DFT results

RPBE//rev-vdW-DF2 gives the reaction TaF4* → TaF3* + F* on N-terminated ε-TaN(10-11) an activation energy from the adsorbed reactant of 0.44 eV. LDA on r²SCAN geometries predicts that shear displacement of 1/2[1-10] across the (111) slip plane in Cu3Au (Pm-3m, No. 221) (glide-plane interlayer distance 2.09 Å, compressed 3% perpendicular to the slip plane, enthalpy at that constant normal stress) (remark: not checked against measurements) has a γ_usf, relaxed parallel as well as perpendicular to the slip plane of 405 mJ/m². r²SCAN + transition-state theory with a kT/h prefactor gives a Si dangling bond (backed by three C) near the interface of SiO2 on the polar faces of 4H-SiC (0.8 Å into the 4H-SiC from interface 1, the Si face, (0001), of 4H-SiC against SiO2, total charge +1, reaction: Si-H + H in a bond of the channel → bare Si + H2) (remark: one path at one site in one model; the H2 is bound to the site; the same calculation in HSE06 missed its lab check) a log10(kf/s⁻¹) with zero-point energy correction at 125 °C of 8.0, a log10(kf/s⁻¹) with zero-point energy correction at 400 °C of 10.2, a log10(k_reverse [s⁻¹]) at 125 °C, incl. ZPE of 2.1 and a log10(k_reverse [s⁻¹]) at 400 °C, incl. ZPE of 6.8. HSE06 on r²SCAN+rVV10 geometries gives Hf0.5Zr0.5O2:Ca (6.25 cat%) in the monoclinic P21/c phase with compensating V_O on 3.12% of sites (Hf15Zr15Ca2O62 SQS supercell, one configuration, matched to the polar phase's (111) plane at +2% biaxial strain, own lowest-energy orientation) (remark: not checked against measurements) a computed energy gap (counting any defect levels) of 5.2 eV. r²SCAN with half a core hole predicts that a hydroxyl's O at interstitial H (charge +1) in amorphous multicomponent oxide with In, Ga and Zn cations in a mole ratio of 2:1:1 (remark: such values missed their lab check; a learned potential made the glass; some sites aren't minima in HSE06; some sites include a lasting rearrangement of the glass) has a site-averaged oxygen K-edge X-ray absorption centroid shift (16 sites, each referenced to the same atom without the defect) of 1.44 eV, a change in centroid energy of an atom's O K-edge absorption on introducing the defect, lowest of 16 sites of 1.08 eV, a ΔE_centroid (O K-edge XAS, same atom with defect minus without, max over 16 sites) of 1.75 eV and a variability (1 SD) of the shift in the intensity-weighted mean energy of the O K-edge absorption across 16 sites of 0.19 eV. r²SCAN+rVV10 predicts that Zn adatom on a free-standing 1H-WS2 monolayer containing a single top-layer S vacancy (remark: this method missed its lab check) has a binding energy at the global-minimum site with respect to the free atom, positive if bound of 0.61 eV, an energy of the transition state for crossing the sheet, with the free atom as zero of 4.99 eV, a formation energy at the most stable site, referenced to bulk Zn of 1.08 eV, a ΔETS for passing through the sheet (ref. bulk Zn) of 6.68 eV, a ΔE at the most stable site, relative to an adatom on the defect-free sheet of -0.44 eV and a ΔETS for passing through the sheet (ref. adatom on pristine sheet) of 5.16 eV. scalar-relativistic MP2 gives an isolated pair of neutral Na and Ca atoms (lowest electronic state found, head-on collision, by centre-of-mass energy) (remark: not checked against measurements) a minimum internuclear distance at a collision energy of 1000 eV of 0.4063 angstrom and a minimum internuclear distance at a collision energy of 3000 eV of 0.2468 angstrom. r²SCAN-D4//PBE0-D3(BJ) predicts that the gas-phase reaction CuCl(NCMe) → CuCl + MeCN (NCMe: acetonitrile) (remark: this method missed its lab check) has a bond dissociation energy at 298 K (as an enthalpy) of 203.1 kJ mol⁻¹. transition-state theory on rev-vdW-DF2//r²SCAN+rVV10 gives the reaction Hf(NEtMe)4 → C12H31HfN4* + H* (by C-H scission; Hf(NEtMe)4 = tetrakis(ethylmethylamido)hafnium) at a full inhibitor layer of bis(dimethylamino)dimethylsilane (bound by SiMe2(NMe2)2 → SiC4H12N* + C2H6N*; 1.3 per nm²) on clean (110) surface of tungsten (lateral cell area 1.48 nm², under 10 Pa of gas) (remark: not checked against measurements; a product has no bond to the surface, and might desorb; an unconfirmed saddle; assumes that the H is carried off; with estimated vibrations) a log10(net TOF / s⁻¹) at 150 °C, without competing reactions of -17.7, a log10(net TOF / s⁻¹) at 250 °C, without competing reactions of -15.7 and a log10(net TOF / s⁻¹) at 350 °C, without competing reactions of -14.3. r²SCAN+rVV10//rev-vdW-DF2 predicts that the reaction TaCp(CO)4* + H* → Ta(CO)4* + CpH* on Si-terminated TaSi2(10-12) (remark: the same calculation in rev-vdW-DF2 missed its lab check; the surface itself rearranges; a lower path, on which other bonds change too, may exist; DFT didn't follow the whole path) has an ETS − EIS, with the reactants adsorbed separately as the initial state of 1.78 eV. r²SCAN+rVV10 gives yttrium-doped zinc blende Al0.83Sc0.17N, 16.7 at.% on the cation sublattice (fully relaxed Al32Sc8Y8N48 supercell, one special quasi-random structure) (remark: not checked against measurements) a unit-cell edge length a of 4.593 angstrom. r²SCAN+rVV10 gives an α-In2Se3-type monolayer of Ga2Se3 (at -1% biaxial strain, relaxed from a polar start, fourfold metal below and sixfold above) (remark: not checked against measurements) a VBM energy at 0.28 of the Γ→M path referenced to the vacuum level above of -6.284 eV and an E_CBM(M) − E_vac (top side) of -4.850 eV. r2SCAN meta-GGA gives CsCl-structured NiAl(110) on both sides of 3.4 C atoms per square nanometre (bottom layer named first, in-plane close-packed directions parallel) (remark: an idealized interface) a Q_Bader/A of the C of -2.7 e/nm². optB88-vdW//rev-vdW-DF2 predicts that cyclo[C(CHCH2)CHCHCHCH]* + * → cyclo[C(CHCH)CHCHCHCH]* + H* over Mo(110) (remark: not checked against measurements) has a surface reaction energy ΔE, each adsorbate in its own cell of -0.33 eV. DFT (PBEsol) gives gallium–scandium co-doped tetragonal ZrO2 (P42/nmc), on 3.12% and 3.12% of cation sites respectively, with 1.56% of O sites vacant as compensation (fully relaxed Zr30GaScO63 supercell, one special quasi-random structure) (remark: the same calculation in r2SCAN+rVV10 missed its lab check) a tr(ε^S)/3 (static, relative) of 45.5, a smallest principal static relative permittivity, strain-clamped of 21.3, an intermediate principal static κ at fixed strain of 54.0 and an ε_max^S (static, largest principal value) of 61.1. r2SCAN meta-GGA gives an H atom (neighbours Ga at 1.60 Å (which has 3 O), In at 2.10 Å (4 O); nearest O at 2.83 and 2.84 Å) at an O vacancy holding one H (charge +1; as H on metal; the missing O was bonded to 1 In, 1 Ga and 1 Zn; nearest metals Ga at 1.6 Å, In at 2.1 Å, Zn at 2.4 Å, Zn at 3.2 Å and Zn at 3.3 Å) in amorphous multicomponent oxide with In, Ga and Zn cations in a mole ratio of 1:1:2 (remark: such values missed their lab check, which had only other elements; a learned potential made the glass) a ²H quadrupolar coupling constant (C_Q) of 0.078 MHz and a quadrupole asymmetry parameter η of 0.16. ωB97X-D3(BJ) predicts that gaseous SnF4(py) (name: tetrafluoro(pyridine)tin) has a distance from the tin centre to a ligand fluorine atom of 1.908 angstrom, a d(Sn–N) of 2.238 angstrom, a θ_min(F–Sn–F) of 95 deg, a largest fluorine–tin–fluorine bond angle of 123 deg, a smallest angle subtended at tin by its fluorine and nitrogen neighbours of 84 deg and a widest F–Sn–N angle of 178 deg. r²SCAN+rVV10 predicts that the etch step F2(g) → F (on a further Si and a further Si) + F (on its neighbour Si), with the surface's Si-Si parted (the first reaction of F2 near the Si-Si back bond of (*Ge)(*Si)(*SiH)SiH; Ge in place of one of the site's Si neighbours) on (2×1) Si(100) with H on every dimer atom, one each (A = 1.18 nm² per surface cell) (remark: this method missed its lab check on barriers; another bond may react more easily; no saddle was found) has a ΔE‡ relative to the initial state of 0.00 eV. HSE06 on r²SCAN geometries gives an O atom (bonded to 1 Ga and 2 Zn; 3.91 Å from the defect) at interstitial H (charge +1; as a hydroxyl; nearest metals Ga at 2.4 Å, Zn at 2.6 Å, Zn at 2.7 Å, Zn at 2.8 Å and Ga at 3.2 Å) in amorphous multicomponent oxide with In, Ga and Zn cations in a mole ratio of 1:3:6 (remark: such values missed their lab check; a learned potential made the glass) a ¹⁷O QCC (C_Q) of 5.57 MHz. HSE06 hybrid DFT gives a substitutional fluorine impurity (F_O) in amorphous In-Ga-Zn-O of composition In:Ga:Zn = 3:1:2 (fourfold O site in the pristine host, with Ga at 1.95 Å and In at 2.08, 2.19 and 2.27 Å) (remark: a learned potential made the glass; not checked against measurements; one site in one model) an incorporation energy of ½F2 into the O vacancy (initial charge 0, final charge +1, Fermi energy at the CBM, negative if exothermic) of -3.30 eV and an incorporation energy of ½F2 into the O vacancy (initial charge +2, final charge +1, Fermi energy at the CBM, negative if exothermic) of -4.61 eV. r²SCAN-D4//ωB97X-D3(BJ) gives the gas-phase dissociation GeH2(iBu) → GeH(iBu) + H (remark: not checked against measurements) a bond cleavage energy at 0 K of 2.53 eV. CCSD(T)//ωB97X-D3(BJ) predicts that the BO + I channel of gas-phase BOI dissociation (remark: not checked against measurements) has a bond cleavage energy at 0 K of 3.52 eV. RPBE//rev-vdW-DF2 predicts that the surface reaction Ir(acac)2(ads) + H(ads) → Ir(acac)(ads) + Hacac(ads) on Ir(111) (Hacac: acetylacetone (enol), acac: acetylacetonate) (remark: the saddle is only one stage's, and another may be higher; the barrier may be too low, as DFT didn't follow the whole path; DFT didn't follow the whole path) has an ETS − EIS, with the reactants adsorbed separately as the initial state of 0.92 eV. HSE06 hybrid DFT predicts that substitutional C on the O site (CO) in ordered Hf0.5Zr0.5O2 (Pc, No. 7) (polar orthorhombic phase, Hf and Zr in alternate (001) planes, charge +3, spin 1/2, on the O site with 2 Hf and 2 Zr at a mean 2.19 Å, about C1 symmetry, nucleus: O with 1 C at 1.39 Å, 2 Zr at 2.19 to 2.34 Å and 1 Hf at 2.25 Å, 1.39 Å from the atom with the most spin) has an atomic p spin population ρp (PAW sphere) of 0.051 electrons. HSE06-D3(BJ)//r²SCAN+rVV10 gives MoCl5 adsorbed on a full inhibitor layer of HCOOH (bound by HCOOH + OH* → CHO2* + H2O; 4.1 per nm²) on amorphous SiO2 with 4.1 OH per nm² (1.45 nm² cell) (remark: not checked against measurements; one patch of a glass that a learned potential made; the slab has a lower form) a molecular ΔE_ads (negative for binding) of -0.96 eV. r²SCAN+rVV10 predicts that wurtzite Al0.75Sc0.25N co-doped with Be on 4.17% of cation sites and O on 4.17% of anion sites (zero stress, one Al34Sc12Be2N46O2 special quasirandom structure (SQS), single-domain) (remark: not checked against measurements) has an elastic tensor component C11 of 318 GPa, an elastic tensor component C12 of 143 GPa, an elastic tensor component C13 of 127 GPa, an elastic tensor component C33 of 241 GPa and an elastic tensor component C44 of 105 GPa. PBE0-D3(BJ) gives gaseous AuMe3(C2Me2) (C2Me2: 2-butyne) a closest Au-C separation between the central atom and its ligands of 2.030 angstrom, a longest Au–C distance from central atom to ligand of 2.374 angstrom, an IAO atomic charge at the Au centre of 1.00 e and an atoms-in-molecules (AIM) charge of the central Au atom of 0.44 e. LAK on r²SCAN geometries gives an In atom (with a share of the trapped electrons; neighbours O at 2.17, 2.20, 2.26 and 2.28 Å; nearest metal In at 3.18 Å; 5.02 Å from the defect) at interstitial H (charge -1; as a hydroxyl; nearest metals Zn at 2.5 Å, In at 2.7 Å, In at 2.7 Å, In at 2.9 Å and Ga at 3.1 Å) in amorphous In-Ga-Zn oxide (In:Ga:Zn = 4:2:3) (remark: such values missed their lab check, which had only other elements; a learned potential made the glass; it may ionize in a larger cell; metals trap two of the electrons, and in HSE06 such forms are almost never as stable as charge +1) a ¹¹⁵In C_Q of 223 MHz and a quadrupole asymmetry parameter η of 0.34. r²SCAN + defect scattering theory gives interstitial N in Ta (Im-3m) a dilute-limit defect resistivity per at.% of 4.68 μΩ cm per at.%. HSE06-D3(BJ)//r²SCAN+rVV10 predicts that the reaction Ru(chd)(CO)3 → Ru(chd)(CO)2* + CO (Ru(chd)(CO)3 = tricarbonyl(1,3-cyclohexadiene)ruthenium) on Cu2O(100) with 5.6 bridging OH per 100 Å² (model for the native oxide on copper) (slab cell with a surface area of 1.43 nm²) (remark: r2SCAN+rVV10 missed its lab check on barriers) has an ETS − EIS, with the adsorbed state as initial state (IS) of 1.52 eV and a ΔETS (vs. separated reactants) of 0.66 eV. PBEsol on rescaled r²SCAN geometries predicts that a pair of substitutional silicon atoms on the Cu sublattice of Cu (copper) (Fm-3m, No. 225) (cell with 108 lattice sites, actual separation 4.40 Å, nominal site separation 4.37 Å, 2 mutual host neighbours) (remark: the same calculation in r2SCAN missed its lab check on indium's pairs in Cu and Ag; may not be converged with the k-mesh) has a binding energy (positive for attraction) of -0.012 eV. scalar-relativistic ωB97M-V predicts that a pair of neutral Sn and Lu atoms in vacuum (lowest-energy electronic solution found, head-on encounter, energy as ECM) (remark: not checked against measurements) has a minimum internuclear distance at a collision energy of 1 eV of 2.173 angstrom, a minimum internuclear distance at a collision energy of 3 eV of 2.046 angstrom, a minimum internuclear distance at a collision energy of 10 eV of 1.800 angstrom, a minimum internuclear distance at a collision energy of 30 eV of 1.535 angstrom, a minimum internuclear distance at a collision energy of 100 eV of 1.237 angstrom and a minimum internuclear distance at a collision energy of 300 eV of 0.974 angstrom.